## hydroxylated m-ZrO2(-111) with 4.5 bridging OH/nm², reaction Ru(tmm)(CO)3 → Ru(tmm)(CO)2* + CO (Ru(tmm)(CO)3 = tricarbonyl(trimethylenemethane)ruthenium) at a full inhibitor layer of acetic acid (bound by AcOH + OH* → C2H3O2* + H2O; 4.5 per nm²), less one molecule per cell,, 1.33 nm² supercell, gas pressure 10 Pa
transition-state theory on optB88-vdW//r2SCAN+rVV10 results
remark: not checked against measurements; no saddle was found; the products lie above the transition state; with estimated vibrations
log10 of the reaction probability per surface collision at 250 °C: -13.2

## Mo(110) + (2×1)-O(3-fold hollow) at θ = 1/2, reaction HfCl4 → HfCl3* + Cl*, 1.12 nm² supercell, gas pressure 10 Pa
transition-state theory on rev-vdW-DF2//r2SCAN+rVV10 results
remark: this method missed its lab check on sticking probabilities; an upper limit; no saddle was found
log10 of the reaction probability per surface collision at 250 °C: 0.0

## a-Al2O3 (7.2 OH/nm²), reaction O-H* + MoO2Cl2 → O-MoO2Cl* + HCl at a full inhibitor layer of pyrrole (bound by pyrrole + OH* → C4H4N* + H2O; 2.7 per nm²), less one molecule per cell,, 1.11 nm² supercell, gas pressure 10 Pa
transition-state theory on HSE06-D3(BJ)//r2SCAN+rVV10 results
remark: not checked against measurements; no saddle was found; one patch of a glass that a learned potential made; the products lie above the transition state; the slab has a lower form; with estimated vibrations
log10 of the reaction probability per surface collision at 400 °C: -0.2

## the gas-phase silylation CoCp2 + SiH4 → Co(SiH3)Cp + CpH
transition-state theory with Eckart tunneling on ωB97M-V//ωB97X-D3(BJ) results
remark: not checked against measurements; part of the path wasn't followed, so the barrier may be higher; needs a change of spin, so may be far slower
log10 of the reaction probability per collision (100 °C, doublet path, high-pressure limit): -23.0
log10 of the reaction probability per collision (200 °C, doublet path, high-pressure limit): -18.9
log10 of the reaction probability per collision (300 °C, doublet path, high-pressure limit): -16.2
log10 of the reaction probability per collision (400 °C, doublet path, high-pressure limit): -14.3

## gas-phase reaction TiCl4 + C6H5OH → Ti(OC6H5)Cl3 + HCl, second reactant: a molecular model of a phenolic hydroxyl; surface modeled: an oxidised carbon mask, or a resist
transition-state theory with Eckart tunneling on ωB97M-V//ωB97X-D3(BJ) results
remark: not checked against measurements
log₁₀ reaction probability per collision (100 °C, high-pressure limit): -9.7
log₁₀ reaction probability per collision (200 °C, high-pressure limit): -8.9
log₁₀ reaction probability per collision (300 °C, high-pressure limit): -8.3
log₁₀ reaction probability per collision (400 °C, high-pressure limit): -7.8

## a-HfO2 (6.7 OH/nm²), reaction O-H* + Ru(EtCp)2 → O-Ru(EtCp)* + EtCpH (Ru(EtCp)2 = bis(ethylcyclopentadienyl)ruthenium) at a full inhibitor layer of aniline (bound by aniline + OH* → C6H6N* + H2O; 4.2 per nm²), less one molecule per cell,, 1.19 nm² supercell, gas pressure 10 Pa
transition-state theory on r2SCAN+rVV10 results
remark: not checked against measurements; no saddle was found; one patch of a glass that a learned potential made; the products lie above the transition state; with estimated vibrations
log10 of the reaction probability per surface collision at 250 °C: -15.5

## a-Ta2O5 (4.7 OH/nm²), reaction [C4H9S]* + Hf(NMe2)4 → NMe2* + [C4H9S]Hf(NMe2)3 (Hf(NMe2)4 = tetrakis(dimethylamido)hafnium) at a full inhibitor layer of butanethiol (bound by BuSH + OH* → C4H9S* + H2O; 3.1 per nm²), 1.27 nm² supercell, gas pressure 10 Pa
transition-state theory on r2SCAN+rVV10 results
remark: not checked against measurements; no saddle was found; one patch of a glass that a learned potential made; the products lie above the transition state; the slab has a lower form; with estimated vibrations
log10 of the reaction probability per surface collision at 250 °C: -0.1

## the gas-phase protolysis SiH2Cl2 + HCOOH → SiH2ClOCHO + HCl
transition-state theory with Eckart tunneling on ωB97M-V//ωB97X-D3(BJ) results
remark: this method missed its lab check on rates
log₁₀ reaction probability per collision (100 °C, high-pressure limit): -14.5
log₁₀ reaction probability per collision (200 °C, high-pressure limit): -12.6
log₁₀ reaction probability per collision (300 °C, high-pressure limit): -11.3
log₁₀ reaction probability per collision (400 °C, high-pressure limit): -10.4